First-principles data

cubic HoN(100) covered by cubic Cu(100); r2SCAN+rVV10 with HSE06 band edges (remark: this method failed a lab check: a barrier's change between two metals on one substrate; 4f levels left out); Schottky barrier to the conduction band: -0.178 eV; Schottky barrier to the valence band: 1.01 eV
film of cubic SrHg(110) on cubic SrF2(110); r2SCAN+rVV10; smallest cross-interface atomic separation: 2.58 Å; interface dipole: 2.12 eV
film of monoclinic HfZrO4(001) [ferroelectric hafnia (100)] on rhombohedral MgPdF6(01-12); r2SCAN+rVV10; interfacial work of separation: 1.32 J/m²; smallest cross-interface atomic separation: 2.00 Å; interface dipole: -0.370 eV
film of orthorhombic Co2Si(100) on orthorhombic K2S3(010), lattice match 2; r2SCAN+rVV10 (remark: this method failed a lab check: work of separation); interfacial work of separation: 2.61 J/m²